Calculations on CCHC on O/Ru(0001) at an O precoverage of 9.8 atoms/nm² (cell cross-section 1.02 nm^2) with optB88-vdW//rev-vdW-DF2 (remark: the same calculation in rev-vdW-DF2 missed its lab check on clean surfaces) yield a formation energy (against CH4(g) and H2(g)) of 4.59 eV and a change in adsorption energy from the clean surface (positive if weaker) of 1.17 eV. Calculations on an O atom (bonded to 2 Si at 1.61 Å with an angle of 157°; 3.5 Å from the defect's centre; 2.2 Å into the amorphous SiO2 from the interface) at a Si dangling bond (backed by three Si) with As in place of the Si (charge 0; 0.6 Å into the Si0.75Ge0.25 from the interface) in a stack of SiO₂/Si₀.₇₅Ge₀.₂₅(001) strained to Si with HSE06 ΔSCF (remark: atoms' shifts narrowly missed their lab check; one small model of the interface; the alloy is an ordered stand-in) yield a core-level O 1s binding-energy shift (relative to the same atom without the defect) of -0.05 eV. Calculations on the reaction Ir(acac)* → Ir* + acac* on Al/Ir-terminated IrAl(110) (acac: acetylacetonate) with RPBE//rev-vdW-DF2 (remark: this method puts whole depositions too far uphill) yield a reaction energy (each species adsorbed separately) of 0.10 eV. With r2SCAN+rVV10, we obtain for the reaction Si-H + HCl → Si-Cl + H2 of one molecule with one Si-H bond in hydrogenated amorphous silicon carbonitride (SiCN:H) with 39% H (modelled as Si36N22C28H54) (at one 1.49 Å bond picked as typical, with the attacked Si bonded to 2 H and 2 C, and the leaving H to 1 Si, at the transition state) (remark: the glass is a bond-switching model) an imaginary wavenumber with the rest of the glass held still of 314 cm-1, a distance from the attacked Si to the leaving H of 1.79 Å, a distance from the attacked Si to the molecule's Cl of 2.75 Å, a distance from the molecule's Cl to the transferred H of 1.92 Å and a distance from the leaving H to the transferred H of 0.83 Å. With r2SCAN meta-GGA, we obtain for an O atom (bonded to 2 In and 1 Zn; 3.74 Å from the defect) at an O vacancy holding one H (charge -1; as H on metal; the missing O was bonded to 1 Ga and 3 Zn; nearest metals Ga at 1.7 Å, Zn at 1.8 Å, Zn at 2.1 Å, Ga at 3.7 Å and In at 3.7 Å) in low-density non-crystalline InGaZnO₄ (mass density 4.75 g/cm³) (remark: such values missed their lab check; a learned potential made the glass; it may ionize in a larger cell; metals trap two of the electrons, and in HSE06 such forms are almost never as stable as charge +1) a quadrupole coupling C_Q of ¹⁷O of 5.26 MHz and a field-gradient asymmetry η of 0.73. Calculations on a surface O atom (bonded to 3 Al, and to Al of the adsorbate; 0.2 Å below the adsorbate-free surface's top heavy atom; one of 3 alike) beside intact adsorbed AlMe2(OiPr) on pristine (0001) facet of α-phase Al₂O₃ (at a coverage of 0.73/nm²) with r2SCAN ΔSCF on r2SCAN+rVV10 geometries (remark: its lab check passed, but had no case like this; at best metastable, as a reacted form is lower) yield a core-level O 1s binding energy (from the vacuum level of the adsorbate-free surface, calibrated to one measured line) of 536.21 eV, a core-level O 1s binding-energy shift (relative to the substrate's own line) of 0.87 eV, an initial-state part of the O 1s shift (relative to the substrate's own line) of 0.59 eV and a final-state (screening) part of the O 1s shift (relative to the substrate's own line) of 0.28 eV. With RPBE//r2SCAN+rVV10, we obtain for the reaction GeH4(g) + H* → GeH3* + H2(g) (exchange with a surface group; the molecule's Ge atom gives one of its own H atoms to the leaving group, and takes the surface's) at a surface Ge atom next to Ge on hydrogen-passivated silicon (001) surface with 2×1 periodicity (periodic surface cell, 2.36 nm²) (remark: not checked against measurements) an adsorption energy before reaction (negative if bound) of 0.18 eV, a reaction energy (from the separated reactants to the separated products) of -0.23 eV, a reaction energy (from the separated reactants to the adsorbed products, before desorption) of -0.22 eV and a desorption energy of the gaseous product of -0.01 eV. Calculations on the aqueous cleavage of the Sn-O bond of Sn(OH)3-OZn(OH)(H2O)2 (a cluster model of an oxide of In, Ga, Zn or Sn, such as IGZO or ITO) by HF (with 3 extra explicit water molecules and 1 M etchant, route where the new group first attaches to the metal) with LC-ωPBE-D3(BJ)/SMD//B3LYP-D4 (remark: this method missed its lab check; includes the metal's uptake of water; the metal may hold too few waters; forms with a further bridge, which can be much lower, were left out) yield a Gibbs energy of the reactant complex relative to the separated reactants (25 °C) of -109.5 kJ/mol, a Gibbs energy of the first transition state relative to the separated reactants (Sn-F forms, 25 °C) of -64.5 kJ/mol, a Gibbs energy of the first intermediate relative to the separated reactants (with the bond whole and a new group other than water on the metal, 25 °C) of -131.6 kJ/mol, a Gibbs energy of the second transition state relative to the separated reactants (2 H transfers, 25 °C) of -77.1 kJ/mol, a Gibbs energy of the second intermediate relative to the separated reactants (with the bond whole and a new group other than water on the metal, 25 °C) of -79.3 kJ/mol and a Gibbs energy of the third transition state relative to the separated reactants (Sn-O breaks, 25 °C) of -75.1 kJ/mol. With transition-state theory on RPBE//r2SCAN+rVV10, we obtain for the reaction C5H5* → C5H4* + H* (ligand's decomposition on a metal; following CpH → C5H5* + H) on bare Rh(111) (0.99 nm² cell) (remark: its electronic state is in doubt; r2SCAN+rVV10's magnetism here may be an artefact) a log10 of the rate constant of crossing the barrier in s⁻¹ (100 °C) of -0.9, a log10 of the rate constant of crossing the barrier in s⁻¹ (200 °C) of 2.1, a log10 of the rate constant of crossing the barrier in s⁻¹ (300 °C) of 4.0 and a log10 of the rate constant of crossing the barrier in s⁻¹ (400 °C) of 5.4. With r2SCAN meta-GGA, we obtain for a Ga atom (bonded to 4 O; 1.94 Å from the defect) at an O vacancy (charge 0; the missing O was bonded to 3 Ga; nearest metals Ga at 1.4 Å, Ga at 1.7 Å, Ga at 1.9 Å, Zn at 3.5 Å and Zn at 3.5 Å) in amorphous In-Ga-Zn oxide (In:Ga:Zn = 1:3:2) (remark: such values missed their lab check; a learned potential made the glass) a quadrupole coupling C_Q of ⁷¹Ga of 27.9 MHz and a field-gradient asymmetry η of 0.36. With PBEsol (partly with r2SCAN force constants) + T-matrix and Boltzmann transport, we obtain for Ru on Si's site in 3C-SiC (space group F-43m) (neutral, 1e20 defects/cm³) (remark: the same calculation in r2SCAN missed its lab check; may not be converged in the phonon mesh; from a small supercell, whose images affect the defect strongly) a reduction of the lattice thermal conductivity at 300 K of 58 % and an added thermal resistivity at 300 K of 2.9 m K/kW. With r2SCAN+rVV10, we obtain for the reaction Si-N + H2 → Si-H + H-N of one molecule with one Si-N bond in hydrogenated amorphous silicon nitride (a-SiN:H, 20 at.% H, Si₄₄N₆₂H₂₆ supercell) (reaction product for a single bond of length 1.88 Å selected for low TS energy, target Si bound to 4 N, departing N bound to 3 Si at 119° and 129° from the bond) (remark: the glass is a bond-switching model) a distance from the attacked Si to the leaving N of 2.95 Å, a distance from the attacked Si to the molecule's attacking H of 1.46 Å, a distance from the molecule's attacking H to the transferred H of 1.93 Å and a distance from the leaving N to the transferred H of 1.02 Å. Calculations on the reaction B-N + H2 → B-H + H-N of one molecule with one B-N bond in amorphous BN with sp² bonding (reaction product for a single bond of length 1.48 Å selected for low TS energy, target B bound to 3 N, departing N bound to 3 B at 102° and 143° from the bond) with r2SCAN+rVV10 (remark: the glass is a bond-switching model; other bonds change too) yield a distance from the attacked B to the leaving N of 3.22 Å, a distance from the attacked B to the molecule's attacking H of 1.19 Å, a distance from the molecule's attacking H to the transferred H of 2.73 Å and a distance from the leaving N to the transferred H of 1.01 Å. Calculations on the gas-phase reaction Si(CH3)3(OH) → Si(CH3)2(OH) + CH3 with a collision-limit estimate on r2SCAN-D4//PBE0-D3(BJ) with Lindemann falloff (remark: not checked against measurements) yield a log10 of an upper bound on the rate constant in s⁻¹ (300 °C, in 100 Pa of N2) of -14.0. Calculations on an individual Al atom on the (110) surface of Mo (no reaction with the surface) with r2SCAN+rVV10 (remark: this method missed its lab check) yield a binding energy against the free atom (positive if bound) of 4.21 eV. With DD-r2SCAN, we obtain for Al-site Zn next to a H interstitial in wurtzite AlN (minimum-energy configuration at every charge state) (remark: not checked against measurements) a lowest principal value of the elastic dipole (positive if it expands the crystal) (charge 0) of 9.7 eV, a middle principal value of the elastic dipole (positive if it expands the crystal) (charge 0) of 9.7 eV and a highest principal value of the elastic dipole (positive if it expands the crystal) (charge 0) of 13.5 eV. Calculations on Ag on Zn's site at the I1 stacking fault on (0001) in hexagonal ZnO (zinc oxide) (space group #186) (net charge -1 e) with PBEsol on r2SCAN geometries (remark: not checked against measurements) yield a segregation energy (on the site nearest the fault plane, negative if bound, from the side of the polar fault on which the guest's energy is lower) of 0.001 eV and a segregation energy (on the lowest site near the fault, negative if bound, from the side of the polar fault on which the guest's energy is lower) of -0.007 eV. With RPBE-D3//r2SCAN+rVV10, we obtain for HfCp2Me2 adsorbed on amorphous Si3N4 with 4.3 NH2 and 4.3 NH per nm² (coverage 0.86 × 10¹⁴ cm⁻², molecular state) (remark: not checked against measurements; one small patch, and a learned potential made the glass; the surface is metastable, as it has a lower form) an adsorption energy (negative if bound) of -0.83 eV. Calculations on a single Be atom inserted into an amorphous SiCN:H network with 39 at.% H (charge state 0, averaged over the lowest-energy site in each cell) with r2SCAN+rVV10 on r2SCAN geometries (remark: not checked against measurements; the glass is a bond-switching model) yield a solution energy (against bulk Be) of -0.25 eV and a solution energy (against a free Be atom) of -4.14 eV. With r2SCAN meta-GGA, we obtain for cubic C (space group #227) (strained along the (111) plane normal, no lateral cell relaxation) a volume change (at 13.5% tensile strain) of 13.5 %, a volume change (at 14.2% tensile strain) of 14.2 % and a volume change (at 15% tensile strain) of 15.0 %. Calculations on the reaction O-H* + HfCl4 → O-HfCl3* + HCl at a full inhibitor layer of butylphosphonic acid (bound by BuPO3H2 + OH* → PC4H10O3* + H2O; 5.6 per nm²), less one molecule per cell, on Cu2O(100) with 5.6 bridging OH per nm² (a model of copper's native oxide) (1.43 nm² cell, gas at 10 Pa) with transition-state theory on optB88-vdW//r2SCAN+rVV10 (remark: not checked against measurements; from a constrained structure, not a true saddle; the reference layer relaxed to a lower form; the true top may be higher; with estimated vibrations) yield a Arrhenius activation energy of the reaction from the adsorbed state (250 °C) of 1.52 eV, a log10 of the rate constant of the reaction from the adsorbed state in s⁻¹ (250 °C) of -2.2 and a log10 of the reaction probability per collision (250 °C) of -13.1. Calculations on a surface O atom (bonded to N of the adsorbate; 0.3 Å above the adsorbate-free surface's top heavy atom) beside reacted NF3 (split into FNO (with O from the slab, with no bond to the surface) and 2 × F (on Si)) on amorphous SiO₂ with a surface OH density of 4.1 nm⁻² (at a coverage of 0.69/nm²) with r2SCAN ΔSCF on r2SCAN+rVV10 geometries (remark: its lab check passed, but had no case like this; one small patch, and a learned potential made the glass; the surface is metastable, as it has a lower form; other products may be lower) yield an initial-state part of the O 1s shift (relative to the substrate's own line) of 4.74 eV. With rev-vdW-DF2, we obtain for a 5-layer stack of WSe2 in AbA CaC BcB AbA BaB stacking (stacking written from the bottom layer up, anion sites capitalized) (remark: not checked against measurements) a spacing between the facing atomic planes of layers 1 and 2 (from the bottom) of 3.185 Å, a spacing between the facing atomic planes of layers 2 and 3 (from the bottom) of 3.185 Å, a spacing between the facing atomic planes of layers 3 and 4 (from the bottom) of 3.186 Å and a spacing between the facing atomic planes of layers 4 and 5 (from the bottom) of 3.177 Å. With ωB97X-D3(BJ), we obtain for gaseous Ge(OEt)3⁺ (singlet, cation of: triethoxogermanium) a zero-point energy of 5.822 eV.